{"compound": "interstitial-C-containing asymmetric Σ27 GB in bcc W, planes (1 -4 1)/(-11 -4 5), misorientation angle 35.4°", "system": "site ranked 11 of 77 from the most stable by a learned potential, 0.78 solute atoms per nm²", "method": "DFT-r2SCAN", "shortest C-W distance [Å]": 2.09, "Bader charge of the C solute [e]": -1.66, "Voronoi volume of the C solute [Å³]": 10.6}